Task: estimate the MACE-MPA-0 (machine-learned potential) result for Zr3Mo2Si3 [P63/mcm].
Answer: enthalpy of formation -0.73 eV per atom

Q: What does PBEsol give for CsRbPtI₆ [F4̄3m, No. 216]?
A: The enthalpy of formation is -1.02 eV per atom.

Q: What does PBE give for Hf₂TiVO₈ [Cm, No. 8] (remark: doubtful: it includes the strain energy of another functional's geometry)?
A: The enthalpy of formation is -3.10 eV per atom.

Q: What does revPBE give for GaAlCO [P3m1, No. 156]?
A: The enthalpy of formation is -0.79 eV per atom.

Q: What does PBE give for AgNdO₂ [I4₁/amd, No. 141]?
A: The enthalpy of formation is -2.03 eV per atom.

Task: estimate the SevenNet-l3i5+D3(BJ) (machine-learned potential) result for β-NaFeO2-type lithium gallium selenide.
Answer: enthalpy of formation -0.91 eV per atom

Task: estimate the SevenNet-0 (machine-learned potential) result for Ni₃CdN [Pm3̄m, No. 221].
Answer: enthalpy of formation -0.07 eV per atom

Q: What does r²SCAN give for Ti4Co5Ni [P4/mmm] (remark: doubtful)?
A: The enthalpy of formation is -0.32 eV per atom.

Q: What does PBE give for Sn₃Ge₂ [P4/mbm, No. 127]?
A: The enthalpy of formation is 0.17 eV per atom.

Q: What does r²SCAN+rVV10 give for Ti₃IrSi₄ [Pm, No. 6] (remark: doubtful: it includes the strain energy of another functional's geometry)?
A: The enthalpy of formation is -0.67 eV per atom.

Task: estimate the PBE result for indium niobate [Cmmm, No. 65] (remark: doubtful: it includes the strain energy of another functional's geometry).
Answer: enthalpy of formation -2.10 eV per atom

Task: estimate the r²SCAN result for Al₃P₃N₈ [P6̄, No. 174] (remark: doubtful: it includes the strain energy of another functional's geometry).
Answer: enthalpy of formation -0.95 eV per atom

Task: estimate the optB88-vdW result for SnCd3Se2Te2 [P4mm] (remark: doubtful: it includes the strain energy of another functional's geometry).
Answer: enthalpy of formation -0.38 eV per atom

Q: What does SevenNet-l3i5 (machine-learned potential) give for LiCuCl₂ [P4/mmm, No. 123]?
A: The enthalpy of formation is -1.05 eV per atom.

Task: estimate the LDA result for Pb₃Ga₅ [C222, No. 21].
Answer: enthalpy of formation 0.09 eV per atom

Q: What does PBE give for MnFePt₂ [Pmmm, No. 47] (remark: not the ground state; doubtful)?
A: The enthalpy of formation is -0.27 eV per atom.

Task: estimate the revTPSS result for BaSrRu2O6 [Amm2] (remark: doubtful: it includes the strain energy of another functional's geometry).
Answer: enthalpy of formation -1.70 eV per atom

Task: estimate the PET-MAD-S 1.6 (machine-learned potential) result for B5N2Sb2As [C2].
Answer: enthalpy of formation 0.33 eV per atom

Task: estimate the r²SCAN result for SrBaZr₂O₆ [Amm2, No. 38].
Answer: enthalpy of formation -3.57 eV per atom

Task: estimate the MACE-MPA-0 (machine-learned potential) result for BaCaRu2O6 [P4/mmm].
Answer: enthalpy of formation -1.84 eV per atom

Q: What does rVV10 give for VSnS4 [P2/m] (remark: not the ground state; doubtful: it includes the strain energy of another functional's geometry)?
A: The enthalpy of formation is -0.63 eV per atom.

Q: What does LDA give for PtCoAl₂ [Fm3̄m, No. 225]?
A: The enthalpy of formation is -0.81 eV per atom.

Q: What does PBEsol give for Cu8O3S [P-42m] (remark: doubtful)?
A: The enthalpy of formation is -0.32 eV per atom.

Q: What does MACE-MPA-0 (machine-learned potential) give for CoCuSn₂ [P3̄m1, No. 164]?
A: The enthalpy of formation is -0.03 eV per atom.